CaZnGeSe3 (space group P-6)
functional: DFT-PBE
theoretical density: 4.538 g/cm^3
mean nearest-neighbour (NN) spacing: 2.681 Å
unit-cell edge length a: 6.907 Å
lattice parameter c: 3.676 Å
mean distance between the zinc site and the 6 closest atoms: 2.722 Å